Computed values

At the HSE06-D3(BJ)//r²SCAN+rVV10 level, the reaction OMe* + SiMe3(NMe2) → NMe2* + SiMe3(OMe) (SiMe3(NMe2) = (dimethylamino)trimethylsilane) on α-cristobalite SiO2(101) slab terminated with OCH3 at 4.9 groups/nm² (supercell area of 1.63 nm²) (remark: r2SCAN+rVV10 missed its lab check on barriers; a lower, reacted state exists) shows an activation energy Ea referenced to the adsorbed state of 1.91 eV.
According to harmonic transition-state theory on r²SCAN+rVV10//rev-vdW-DF2, CHNH_ad → CNH_ad + H_ad on TiSi2(021) (C49 phase, Si termination, axes b > c > a) (remark: the same calculation in rev-vdW-DF2 missed its lab check on barriers) has a log₁₀ of the forward rate constant kf (s⁻¹) at 200 °C of 6.7, a log₁₀ of the forward rate constant kf (s⁻¹) at 300 °C of 7.7, a log₁₀ of the forward rate constant kf (s⁻¹) at 400 °C of 8.5 and a log10 of the backward rate constant in site⁻¹ s⁻¹ at 300 °C and unit coverages of 9.0.
According to PBEsol ΔSCF on r²SCAN+rVV10 geometries, a surface Al atom (bonded to 3 O, and to Cl of the adsorbate; 0.3 Å above the adsorbate-free surface's top heavy atom) beside intact adsorbed SiMe3Cl on bare (0001) surface of α-Al2O3 (coverage 0.73 × 10¹⁴ cm⁻²) (remark: its lab check passed, but had no case like this; its calibration, in a metal, may not carry over; at best metastable, as a reacted form is lower) has an Al 2p3/2 BE (vs. E_vac of the adsorbate-free surface, one-point calibration to experiment) of 78.53 eV.
At the RPBE//rev-vdW-DF2 level, the ring-opening step cyclo[CCCCHCHCH]* -> CCHCHCHCC* on the Ru(10-15) surface (remark: not checked against measurements) shows a reaction energy at infinite separation of the adsorbed species of -0.90 eV.
According to RPBE + dilute-defect thermodynamics, Va(Ru) in Ru2Al3 intermetallic (space group I4/mmm, #139) (remark: the same calculation in r2SCAN missed its lab check on diffusion in compounds; uses lower magnetic states in which it wasn't relaxed) has an Arrhenius formation energy at 300 °C at exact stoichiometry of 1.87 eV, an E_f^eff (300 °C, 0.2 at.% excess Al) of 0.81 eV and an E_f^eff (300 °C, 0.2 at.% excess Ru) of 2.94 eV.
According to one-shot HSE06 on r²SCAN+rVV10 orbitals and geometries, an isolated slab with 8 metal-atom layers built from bulk ferroelectric Pca21 ZrO2 in the (011) orientation (polar along c, F⁻ addition (positive face) paired with O-to-F exchange (negative face), 2 of each per cell, in-plane area 38 Å²) (remark: this method missed its lab check; it may have no barrier to the lower form; only metastable; the k-mesh can miss a band edge) has a bulk-referenced ionization potential of the positively polarized surface of 7.05 eV and an ionization energy from the bulk VBM at the negative polar surface of 6.74 eV.
At the B2GP-PLYP-D3(BJ)//ωB97X-D3(BJ) level, the gas-phase dissociative ionization e⁻ + GaBr3(PMe3) → GaBr3 + PMe3⁺ + 2 e⁻ (remark: not checked against measurements) shows a 0 K thermochemical threshold energy of 9.33 eV.
According to HSE06 on r²SCAN+rVV10 geometries, Y in place of Hf paired with a vacancy of O at the 180° domain wall on (010) in polar orthorhombic (Pca21) HfO2 (with the tetragonal pattern reversed and the polar layers in register, which is locally Pbca, charge +1, defect at (0, 0, 0) and (0.25, -0.25, 0.25) of the non-polar parent's cell, 3-fold O site, one defect per 53 Å² of wall) (remark: not checked against measurements; uncorrected for its images' field, which can attract the wall) has an E_bind (defect–wall, positive when attractive) of 0.023 eV and an abs(ΔE) between the two domains of 0.000 eV.